Calculated properties

crystal & symmetry & method & remark & result \\
\hline
1T-HfS2 & No. 164 & PET-OMat-S+D3(BJ) (machine-learned potential) & - & average κL at 300 K 10.80 W/mK; κL perpendicular to c at 300 K 14.88 W/mK; c-axis phonon thermal conductivity κph at T = 300 K 2.631 W/mK; lattice thermal conductivity (κxx + κyy + κzz)/3 at 300 K with one isotope per element 10.87 W/mK \\
Ba2IrPtO6 & No. 225 & DFT (r2SCAN) & not the ground state; doubtful & cell length a 8.169 Å; ⟨dNN⟩ (Pt site, 6-fold coordination) 2.096 Å \\
CoSi2 & No. 140 & DFT (LDA) & - & lowest optical phonon frequency at Γ (imaginary shown as negative) 179.0 1/cm \\
Pt4Al3GaGe4 & No. 215 & hybrid DFT (HSE06) & - & calculated bandgap 0.00 eV \\
Ca2ThS4 & No. 65 & hybrid DFT (HSE06) & - & calculated min. direct gap 3.594 eV \\
YNi4Cu & F-43m & hybrid DFT (HSE06) & - & DOS near EF (about ±0.2 eV) 0.452 states/eV per atom \\
Cu2CoBr4 & I-42m & BEEF-vdW & doubtful & electron band mass 3.64 mₑ \\
half-Heusler ScPtSn & - & DFT (r2SCAN) & - & single-crystal elastic constant C44 42.09 GPa; Poisson's ratio (Voigt–Reuss–Hill average) 0.336; vL (polycrystal) 4.397 km/s; S-wave velocity of the polycrystalline material 2.186 km/s; Debye temperature ΘD from the average sound velocity 261.8 K \\